Within hybrid DFT (HSE06), a N–S defect pair (NC–SC) in 4H-silicon carbide (4H phase, S = 1/2 center at the C h site and C k site, net charge 0 e, local symmetry close to Cs) (remark: probably depends on the cell's size) is found to have a total spin-up minus spin-down population of the C atoms of 0.29 electrons, a total spin-up minus spin-down population of the N atoms of 0.00 electrons, a total spin-up minus spin-down population of the S atoms of 0.02 electrons and a total spin-up minus spin-down population of the Si atoms of 0.68 electrons.

The C–vacancy pair (CGe–VGe) in diamond-cubic germanium (space group Fd-3m, No. 227) (measured cell parameters, net charge -1, electron spin 1/2, defect symmetry close to Cs) was studied in DD-PBE0 on HSE06 geometries (remark: sensitive to the k-mesh), where its total spin-up minus spin-down population of the C atoms equals 0.45 electrons and its total spin-up minus spin-down population of the Ge atoms equals 0.55 electrons.

Within hybrid DFT (HSE06), Ge on C's site next to interstitial C in C (space group Fd-3m) (charge +1, spin 1/2, about C1 symmetry) is found to have a total spin-up minus spin-down population of the C atoms of 0.99 electrons and a total spin-up minus spin-down population of the Ge atoms of 0.01 electrons.

Within r2SCAN on HSE06 geometries, a C–S defect pair (CO–SO) in baddeleyite-type hafnia (defect charge +1, S = 1/2, O positions (3 × Hf, d_avg = 2.08 Å) and (3 × Hf, d_avg = 2.08 Å), ~C1 point symmetry) is found to have a total spin-up minus spin-down population of the C atoms of 0.62 electrons, a total spin-up minus spin-down population of the Hf atoms of 0.11 electrons, a total spin-up minus spin-down population of the O atoms of 0.16 electrons and a total spin-up minus spin-down population of the S atoms of 0.11 electrons.

Within PBEsol on HSE06 geometries, C on O's site next to Hf on Zr's site in monoclinic ZrO2 (space group P21/c) (charge +1, spin 1/2, on the O site with 3 Zr at a mean 2.09 Å, about C1 symmetry) is found to have a total spin-up minus spin-down population of the C atoms of 0.64 electrons, a total spin-up minus spin-down population of the Hf atoms of 0.02 electrons, a total spin-up minus spin-down population of the O atoms of 0.25 electrons and a total spin-up minus spin-down population of the Zr atoms of 0.09 electrons.

An interstitial C atom (C_i) in β-gallium(III) oxide (space group C2/m, No. 12) (+1 charge state, S = 1/2, symmetry close to C1) was studied in r2SCAN on HSE06 geometries (remark: this charge is never the stable one), where its total spin-up minus spin-down population of the C atoms equals 0.66 electrons, its total spin-up minus spin-down population of the Ga atoms equals 0.09 electrons and its total spin-up minus spin-down population of the O atoms equals 0.25 electrons.

O-site C (CO) in bixbyite indium(III) oxide (space group Ia-3, No. 206) (+3 charge state, S = 1/2, symmetry close to C1) was studied in r2SCAN on HSE06 geometries (remark: this charge is never the stable one), where its total spin-up minus spin-down population of the C atoms equals 0.07 electrons, its total spin-up minus spin-down population of the In atoms equals 0.48 electrons and its total spin-up minus spin-down population of the O atoms equals 0.45 electrons.